Calculated properties

## amorphous mixed oxide of indium, gallium and zinc in the atomic proportions 5:1:6, Zn atom (neighbours O at 1.95, 1.98 and 1.99 Å; H at 1.74 Å; nearest metal Zn at 2.75 Å; 1.74 Å from the defect) at an O vacancy holding one H (charge +1; as H on metal; the missing O was bonded to 3 In and 1 Zn; nearest metals Zn at 2.0 Å, In at 2.3 Å, In at 2.4 Å, In at 2.8 Å and In at 2.8 Å)
HSE06 ΔSCF on r²SCAN geometries results
remark: not checked against measurements; a learned potential made the glass; without the cell's charged background, about 0.2 eV higher per unit of positive charge
Zn 2p core-level shift (CLS) from the mean Zn binding energy in the pristine film: 0.42 eV

## amorphous Ga-Zn mixed oxide with a molar Ga-to-Zn ratio of 1:1, Zn atom (neighbours O at 1.88, 1.95, 2.03 and 2.10 Å; nearest metal Zn at 2.88 Å), defect-free, quenched sample 8
r²SCAN ΔSCF results
remark: not checked against measurements; a learned potential made the glass
Zn 2p core-level shift (CLS) from the mean Zn binding energy in the pristine film: -0.04 eV

## amorphous mixed oxide of indium, gallium and zinc in the atomic proportions 1:1:4, Zn atom (with a share of the trapped electrons; neighbours O at 2.01, 2.02 and 2.03 Å; nearest metal Zn at 2.59 Å; 4.01 Å from the defect) at interstitial H (charge -1; as a hydroxyl; nearest metals Zn at 2.3 Å, Zn at 2.5 Å, Zn at 2.5 Å, Zn at 2.6 Å and Ga at 2.9 Å)
r²SCAN ΔSCF results
remark: not checked against measurements; a learned potential made the glass; it may ionize in a larger cell; metals trap two of the electrons, and in HSE06 such forms are almost never as stable as charge +1; includes a lasting rearrangement of the glass; without the cell's charged background, about 0.2 eV higher per unit of positive charge
Zn 2p core-level shift (CLS) from the mean Zn binding energy in the pristine film: -0.10 eV

## amorphous Ga-Zn oxide (Ga:Zn = 1:2), Zn atom (with a share of the trapped electrons; neighbours O at 1.94, 1.98 and 2.00 Å; nearest metal Zn at 2.50 Å; 1.76 Å from the defect) at an O vacancy with one H 3.9 Å away (charge -1; as H on metal; the missing O was bonded to 4 Zn; the metals nearest to the vacant site are Zn at 1.6 Å, Zn at 1.8 Å, Zn at 1.9 Å, Zn at 2.1 Å and Zn at 2.9 Å)
r²SCAN ΔSCF results
remark: not checked against measurements; a learned potential made the glass; it may ionize in a larger cell; metals trap two of the electrons, and in HSE06 such forms are almost never as stable as charge +1; without the cell's charged background, about 0.2 eV higher per unit of positive charge
Zn 2p core-level shift (CLS) from the mean Zn binding energy in the pristine film: -0.61 eV

## bilayer of a-HfO2 on top of a-In3GaZn2O8, Zn atom (bonded to 5 O at 2.02 to 2.29 Å; 2.4 Å from the defect's centre; 0.6 Å into the amorphous In3GaZn2O8 from the interface) at an O vacancy with added H (charge +3; 1.1 Å into the amorphous In3GaZn2O8 from the interface) in a stack
HSE06 ΔSCF results
remark: atoms' shifts narrowly missed their lab check; one small model of the interface; includes a wider rearrangement of the stack; atoms move off their sites; the passivant doesn't stay bonded at the defect
XPS binding-energy shift of Zn 2p from the same atom's defect-free value: 0.81 eV

## amorphous In-Zn mixed oxide with a molar In-to-Zn ratio of 1:2, Zn atom (neighbours O at 1.97, 2.00, 2.16 and 2.17 Å; H at 1.76 Å; nearest metal Zn at 2.66 Å; 1.76 Å from the defect) at an O vacancy holding one H (charge -1; as H on metal; the missing O was bonded to 2 In and 2 Zn; nearest metals Zn at 1.9 Å, In at 1.9 Å, Zn at 2.4 Å, In at 2.6 Å and Zn at 3.0 Å)
LAK ΔSCF on r²SCAN geometries results
remark: not checked against measurements; a learned potential made the glass; it may ionize in a larger cell; metals trap two of the electrons, and in HSE06 such forms are almost never as stable as charge +1; without the cell's charged background, about 0.2 eV higher per unit of positive charge
Zn 2p core-level shift (CLS) from the mean Zn binding energy in the pristine film: -0.10 eV

## amorphous mixed oxide of indium, gallium and zinc in the atomic proportions 1:4:1, Zn atom (neighbours O at 1.93, 1.98 and 2.00 Å; H at 1.70 Å; nearest metal Ga at 2.98 Å; 1.7 Å from the defect) at an O vacancy holding one H (charge -1; as H on metal; the missing O was bonded to 2 Ga and 1 Zn; nearest metals Ga at 1.3 Å, Ga at 1.7 Å, Zn at 2.1 Å, Ga at 3.0 Å and Ga at 3.5 Å)
HSE06 ΔSCF on r²SCAN geometries results
remark: not checked against measurements; a learned potential made the glass; metals trap two of the electrons, and in HSE06 such forms are almost never as stable as charge +1; without the cell's charged background, about 0.2 eV higher per unit of positive charge
Zn 2p core-level shift (CLS) from the mean Zn binding energy in the pristine film: 0.22 eV

## amorphous Ga-Zn mixed oxide with a molar Ga-to-Zn ratio of 1:5, Zn atom (neighbours O at 1.91, 1.95 and 2.02 Å; H at 1.78 Å; nearest metal Zn at 2.95 Å; 1.78 Å from the defect) at an O vacancy holding two H (charge 0; as two H on metals; the missing O was bonded to 4 Zn; nearest metals Zn at 1.6 Å, Zn at 2.1 Å, Zn at 2.1 Å, Zn at 2.7 Å and Zn at 3.5 Å)
LAK ΔSCF on r²SCAN geometries results
remark: not checked against measurements; a learned potential made the glass; includes a lasting rearrangement of the glass
Zn 2p core-level shift (CLS) from the mean Zn binding energy in the pristine film: 0.24 eV

## amorphous mixed oxide of indium, gallium and zinc in the atomic proportions 1:2:1, Zn atom (neighbours O at 1.93, 2.05 and 2.31 Å; H at 1.60 Å; nearest metal Ga at 2.83 Å; 1.6 Å from the defect) at interstitial H (charge -1; as H on metal; nearest metals Zn at 1.6 Å, Zn at 1.8 Å, Zn at 2.9 Å, In at 3.3 Å and Ga at 3.5 Å)
r²SCAN ΔSCF results
remark: not checked against measurements; a learned potential made the glass; usually not the lowest form at this charge; includes a lasting rearrangement of the glass; without the cell's charged background, about 0.2 eV higher per unit of positive charge
Zn 2p core-level shift (CLS) from the mean Zn binding energy in the pristine film: 0.46 eV

## amorphous In-Zn oxide (In:Zn = 1:3), Zn atom (neighbours O at 1.94, 1.96 and 2.00 Å; H at 1.62 Å; nearest metal Zn at 3.11 Å; 1.62 Å from the defect) at interstitial H (charge -1; as H on metal; nearest metals Zn at 1.6 Å, Zn at 1.9 Å, In at 2.2 Å, Zn at 3.0 Å and Zn at 3.1 Å)
LAK ΔSCF on r²SCAN geometries results
remark: not checked against measurements; a learned potential made the glass; usually not the lowest form at this charge; without the cell's charged background, about 0.2 eV higher per unit of positive charge
Zn 2p core-level shift (CLS) from the mean Zn binding energy in the pristine film: -0.08 eV

## amorphous In-Ga-Zn oxide (In:Ga:Zn = 3:1:1), Zn atom (neighbours O at 1.94, 2.00, 2.15 and 2.17 Å; H at 1.68 Å; nearest metal In at 2.88 Å; 1.45 Å from the defect) at an O vacancy holding one H (charge +1; as H on metal; the missing O was bonded to 2 In and 2 Zn; nearest metals Zn at 1.5 Å, In at 2.2 Å, In at 2.3 Å, Zn at 2.3 Å and Zn at 3.4 Å)
r²SCAN ΔSCF results
remark: not checked against measurements; a learned potential made the glass; without the cell's charged background, about 0.2 eV higher per unit of positive charge
Zn 2p core-level shift (CLS) from the mean Zn binding energy in the pristine film: 0.06 eV

## amorphous In-Ga-Zn oxide (In:Ga:Zn = 1:3:6), Zn atom (neighbours O at 1.86, 1.89 and 1.93 Å; nearest metal Ga at 2.98 Å; 3.65 Å from the defect) at interstitial H (charge +1; as a hydroxyl; nearest metals Zn at 2.2 Å, Zn at 2.4 Å, Ga at 2.4 Å, In at 2.7 Å and Zn at 2.8 Å)
r²SCAN ΔSCF results
remark: not checked against measurements; a learned potential made the glass; without the cell's charged background, about 0.2 eV higher per unit of positive charge
Zn 2p core-level shift (CLS) from the mean Zn binding energy in the pristine film: 0.60 eV